Calculated properties

Q: What does PBE give for Nd₃Mg₁₃ (R3m, No. 160)?
A: The E_form is 0.0 eV atom⁻¹.